{"formula": "(10-10) Ca3CuIn3Si2 surface", "sg": "P-62m", "case": "thickness t = 6.2 Å", "xc": "PBEsol", "WF [eV]": 3.50}
{"formula": "CuAu5Sn4", "sg": "I4", "case": "(110) surface, 11.8 Å film", "xc": "r2SCAN", "WF [eV]": 4.35}
{"formula": "Pt2PdSi4", "sg": "R-3m", "case": "(10-11) surface, 9.9 Å film", "xc": "r2SCAN", "WF [eV]": 4.96}
{"formula": "(1 1 0) PtCuAl surface", "sg": "F-43m", "case": "thickness t = 8.2 Å", "xc": "vdW-DF-cx", "WF [eV]": 4.71}
{"formula": "(0 0 1) IrGe4 surface", "sg": "Ccce", "case": "thickness t = 8.5 Å", "xc": "r2SCAN", "WF [eV]": 4.64}
{"formula": "NbSn2", "sg": "I4/mmm", "case": "(100) surface, 3.6 Å film", "xc": "PBEsol", "WF [eV]": 4.34}
{"formula": "(10-10) Sc2RhGa3 surface", "sg": "P6_3/mmc", "case": "thickness t = 4.5 Å", "xc": "HSE06", "WF [eV]": 3.51}
{"formula": "HfPdAs", "sg": "P-62m", "case": "(10-10) surface, 17.2 Å film", "xc": "r2SCAN+SOC", "WF [eV]": 3.91}
{"formula": "GaAlGe", "case": "(110)-oriented slab, thickness ≈ 11 Å, indices referred to the ordered cell, In substituted for the outermost Al", "xc": "r2SCAN", "WF [eV]": 4.24}
{"formula": "(1 0 0) Y3Pt surface", "sg": "Pnma", "case": "thickness t = 7.0 Å", "xc": "HSE06", "remark": "doubtful", "WF [eV]": 2.44}
{"formula": "(1 0 0) CaNiSb2 surface", "sg": "P4/nmm", "case": "thickness t = 4.3 Å", "xc": "HSE06", "WF [eV]": 4.57}
{"formula": "(1 0 1) MoRh5Ga4 surface", "sg": "P4/mmm", "case": "thickness t = 11.3 Å", "xc": "N12", "WF [eV]": 3.70}
{"formula": "(0 1 0) Pd5NiGeSi2 surface", "sg": "Amm2", "case": "thickness t = 22.5 Å", "xc": "r2SCAN+rVV10", "WF [eV]": 4.73}
{"formula": "C14 TiCr2", "sg": "P63/mmc", "case": "(10-10) surface, 8.4 Å film", "xc": "HSE06", "WF [eV]": 3.87}
{"formula": "Zr2TiTe6", "case": "neutral zirconium antisite on the tellurium site (ZrTe) (next to 2 Ti and 1 Zr) in a sheet, supercell size: 27 atoms", "xc": "PBEsol", "remark": "doubtful", "WF [eV]": 4.76}
{"formula": "IrCo", "sg": "P-6m2", "case": "(11-20) surface, 4.0 Å film", "xc": "r2SCAN+rVV10", "remark": "doubtful: the cell isn't fully relaxed", "WF [eV]": 4.87}
{"formula": "(11-20) IrAg2CuAl4 surface", "sg": "P3m1", "case": "thickness t = 6.3 Å", "xc": "PBEsol", "remark": "doubtful: the cells may differ in a second way, such as a distortion that only some of them made, so their differences needn't come from the stated change", "WF [eV]": 4.64}
{"formula": "(1 0 0) ZrMnGe2 surface", "sg": "P4/nmm", "case": "thickness t = 11.2 Å", "xc": "r2SCAN+rVV10", "WF [eV]": 4.37}
{"formula": "NbNiAs", "sg": "Pnma", "case": "(100) surface, 12.5 Å film", "xc": "TM", "WF [eV]": 4.89}
{"formula": "(1 1 0) Mg4ZnIn5 surface", "sg": "P4/mmm", "case": "thickness t = 4.5 Å", "xc": "PBEsol", "WF [eV]": 3.96}
{"formula": "(1 1 0) NbW2Mo4 surface", "sg": "Fmmm", "case": "thickness t = 6.4 Å", "xc": "PBEsol", "WF [eV]": 4.19}
{"formula": "PdV2Te6", "sg": "C2/m", "case": "2D sheet, 2 layers thick", "xc": "r2SCAN+D3(BJ)", "WF [eV]": 5.05}
{"formula": "(0 0 1) perovskite InCrO3 surface", "case": "thickness t = 10.3 Å", "xc": "PBEsol", "remark": "not the ground state", "WF [eV]": 4.43}
{"formula": "(11-20) Zr3Ta2AlC2 surface", "sg": "P3m1", "case": "thickness t = 7.9 Å", "xc": "HISS", "WF [eV]": 3.18}